Formula & Symmetry & Case & Theory & Remark & Result & measured \\
\hline
Hf4MnOs2Ir & P4/mmm & (100) surface, no spin & r2SCAN & - & surface energy γ 2.66 J m⁻² & - \\
NaBa6GdZr2Ti6O24 & Cm & - & r2SCAN & - & bulk modulus B_0 128 GPa & - \\
Y4GaZrS4 & I4/m & - & PBEsol & - & formation enthalpy -1.77 eV/atom & - \\
LGSe & P2/m & - & HSE06 & - & theoretical bandgap energy 2.26 eV & LiGaSe2 (Pna21): band gap 3.65 eV (single crystal, 298 K) \\
Cu3Sc2AlO6 & C2/m & - & r2SCAN & - & bulk modulus B_0 160 GPa & - \\
Be9Zn3As4Te6 & C222 & start: r²SCAN & GW (G0W0 from r2SCAN) & - & theoretical bandgap energy 1.71 eV & - \\
BaCuGe(10-12) surface & P63/mmc & - & r2SCAN & - & surface energy γ 0.64 J m⁻² & - \\
BaRh2Se4(010) surface & Pmmn & - & r2SCAN+rVV10 & may be polar & surface energy γ 1.13 J m⁻² & - \\
TeSO5 & P-1 & - & r2SCAN+rVV10 & - & rigidity modulus 26 GPa; elastic modulus 65 GPa & - \\
CaSc2Te4 & Pnma & - & r2SCAN & - & average volume per atom 30.1 Å³ per atom & - \\
RbBaScWO6 & F-43m & - & r2SCAN & - & bulk modulus B_0 158 GPa & - \\
epsilon1-Cu3Ge & Pmmn & dilute Bi solute & r2SCAN & - & heat of solution of bismuth on the germanium sublattice 1.47 eV; solution energy of Bi on the Ge site at saturation 1.47 eV; misfit volume of substitutional bismuth on the germanium sublattice 13.4 Å³; Bi–vacancy binding energy for Bi on the Ge site 0.37 eV & - \\
NaLiCd2Al2F12 & P321 & - & r2SCAN+rVV10 & - & formation enthalpy -3.28 eV/atom & - \\
Ba16TiOsW6O40 & P1 & - & r2SCAN & - & average volume per atom 15.4 Å³ per atom & - \\
LiCu2SbS4(123) surface & I-4 & - & r2SCAN+rVV10 & may be polar & surface energy γ 0.57 J m⁻² & - \\
LaYMgO4 & Pnma & - & HSE06 & - & theoretical bandgap energy 3.79 eV & - \\